DFT results

formula  symmetry  theory  result
Ba4PtGa3  Pmm2  DFT (r2SCAN)  plasma energy 2.4 eV; root mean square Fermi speed 0.28 ×10⁶ m/s; coupling weighted logarithmic mean phonon energy 6.3 meV; coupling weighted root mean square phonon energy 8.4 meV; lambda times mean square phonon energy 78 meV²; phonon energy below which half of lambda lies 6.1 meV
SiAsSe  Pnna, no. 52  r2SCAN and r2SCAN+rVV10  static dielectric constant 9.4